- intermetallic Ti3Mo2Rh in #123: DFT-r2SCAN C11 255 GPa, C12 179 GPa, C13 136 GPa, C33 304 GPa, C44 34.0 GPa, C66 34.1 GPa
- intermetallic CaRhZn11 in #12: DFT-r2SCAN imaginary dielectric function ε2 (interband only) at 0.5 eV 138, imaginary dielectric function ε2 (interband only) at 0.75 eV 77, imaginary dielectric function ε2 (interband only) at 1 eV 54, imaginary dielectric function ε2 (interband only) at 1.25 eV 38, imaginary dielectric function ε2 (interband only) at 1.5 eV 29, imaginary dielectric function ε2 (interband only) at 2 eV 18
- BrCaCl in #11: DFT-HSE06 theoretical band gap 5.97 eV
- intermetallic HfCuGa in #186: DFT-r2SCAN reflectivity (450 nm) 42 %, reflectivity (550 nm) 47 %, reflectivity (633 nm) 52 %, reflectivity (650 nm) 54 %
- intermetallic Ti2CoNi9 in #123: DFT-r2SCAN bare conduction-electron plasma energy Ep 2.61 eV, minimum Drude plasma frequency over polarization directions 2.13 eV, first (lowest) plasmon energy 11.80 eV, −Re(ε)/Im(ε) at a wavelength of 633 nm 0.14, fraction of incident sunlight absorbed by an opaque specimen 34 %, daylight transmittance of a 10 nm film 12 %
- Sr2MgAu3Ge4 (strontium magnesium gold germanide) in #115: DFT-r2SCAN (remark: metallic, and in good metals electrons carry most of the heat) Pugh's ratio B/G 2.61, longitudinal sound velocity 3.66 km s⁻¹, shear sound velocity 1.85 km s⁻¹, average sound speed v_avg 2.07 km s⁻¹, ΘD 221 K, minimum lattice thermal conductivity 0.53 W m-1 K-1
- YAg3Ni4O12 in Im-3: r2SCAN+U plasma frequency ωp 2.60 eV, RMS Fermi velocity 4.14 ×10⁵ m/s, product of resistivity and mean free path 33.0 ×10⁻¹⁶ Ω m², charge-current spin polarization Pj 100 %
- Br6SSc4 in #55: r2SCAN+rVV10 theoretical band gap 0.00 eV
- Tl3Ni2F7 (thallium nickel fluoride) in #65: r2SCAN+U+rVV10 largest sphere-integrated spin magnetic moment 1.73 μ_B
- VWO4 (vanadium tungsten oxide) in #60: r2SCAN+U average volume per atom 10.6 Å^3/atom
- Ni4InSb12 (nickel indium antimonide) in #204: DFT-r2SCAN real relative permittivity (n² − k²) at 633 nm 2.9, imaginary permittivity ε″ at 633 nm 28
- La5NSb2Se in #123: r2SCAN+rVV10 theoretical SOC-corrected band gap 0.00 eV
- AgNb2Se4 in P3m1: r2SCAN+rVV10 CIELAB lightness L* 69, a* coordinate in CIELAB color space -4, CIELAB b* -4, C* 6
- EuH2I2Sr in #99: r2SCAN+rVV10 EFG Vzz (Sr) 3.23 ×10²¹ V/m², quadrupole asymmetry parameter for strontium 0.00, unsigned quadrupole coupling constant (QCC) of Sr 23.8 MHz, highest ν_NQR(Sr) 3.97 MHz, EFG Vzz (Eu) 8.58 ×10²¹ V/m², quadrupole asymmetry parameter for europium 0.00
- La2AuO4 (lanthanum gold oxide) in #139: DFT-r2SCAN reflection dip wavelength λ_dip 570 nm, reflectance at the dip minimum 5 %
- Cs2NaYbI6 (cesium sodium ytterbium iodide) in #225: r2SCAN+rVV10 magnetic moment 0.10 Bohr magnetons per atom
- Br6HgRb2Se in #139: r2SCAN+rVV10 shifted to the HSE06 gap theoretical optical absorption onset relative to Eg 0.09 eV, direct-transition absorption onset at α = 10 × 10⁴ cm⁻¹ 1.92 eV, theoretical maximum power conversion efficiency of a 0.5 μm thick solar cell from direct absorption 24.0 %
- Eu3Rh2H12 (europium rhodium hydride) in #164: DFT-HSE06 theoretical band gap 1.47 eV
- NdSb in P4/mmm: DFT-HSE06 (remark: 4f levels left out) theoretical band gap 0.00 eV
- CsH4F5 in I41/a: DFT-r2SCAN enthalpy of formation -2.00 eV atom⁻¹
- AgSe2TeY4 in #10: r2SCAN+rVV10 n(Ag 4d) per atom summed over filled states 9.7, EF-referenced center of mass of the occupied Ag 4d partial DOS -5.41 eV, n(Y 4d) per atom summed over filled states 2.2, EF-referenced center of mass of the occupied Y 4d partial DOS -2.87 eV, n(Te 5s) per atom summed over filled states 1.6, EF-referenced center of mass of the occupied Te 5s partial DOS -12.69 eV
- intermetallic Mg4Cu3Au in #123: DFT-r2SCAN bare conduction-electron plasma energy Ep 8.10 eV, minimum Drude plasma frequency over polarization directions 7.99 eV, first (lowest) plasmon energy 11.42 eV, −Re(ε)/Im(ε) at a wavelength of 633 nm 1.3, fraction of incident sunlight absorbed by an opaque specimen 17 %, daylight transmittance of a 10 nm film 23 %
- Ag5BiSe4 (silver bismuth selenide) in #71: DFT-HSE06 theoretical band gap 0.63 eV
- C20H22N4O6S2 in #2: r2SCAN+rVV10 average Bader charge of C 0.22 e, average Bader charge of H 0.15 e, average Bader charge of O -1.28 e, average Bader charge of N -0.61 e, average Bader charge of S 1.26 e